crystal & case & functional & remark & E$_{pot}$ relative to the resting slab plus the isolated projectile [eV] \\
\hline
clean (100)-oriented tungsten surface & one impact of a neutral 25 eV He atom, incident along the normal, on a line that passes 0.19 Å from W 1.5 Å below the top and 0.21 Å from W 4.7 Å below the top, slab at 0 K, at the moment of the greatest force on the projectile & PBEsol on r2SCAN geometries & not checked against measurements; one trajectory, not a mean & 22.85 \\